Calculated properties

DD-PBE0 on HSE06 geometries gives Cl on O's site next to Y on Al's site in α-Al2O3 (R-3c) (charge 0, spin 1/2, about C1 symmetry, nucleus: Al with 6 O at 1.83 to 2.02 Å, 2.89 Å from the atom with the most spin) (remark: this charge is never the stable one; the sign means little, as η is near 1) a quadrupole coupling eQVzz/h of ²⁷Al of -3.70 MHz. r2SCAN on HSE06 geometries predicts that a Si_Al-V_Al pair in AlN (charge -1, spin 1/2, about C1 symmetry, nucleus: Al with 4 N at 1.87 to 1.90 Å, 1.87 Å from the atom with the most spin, the lower in isotropic coupling's size of 2 such) has a quadrupole coupling eQVzz/h of ²⁷Al of 3.53 MHz and a net spin on the atom (in its Voronoi cell) of -0.001 electrons.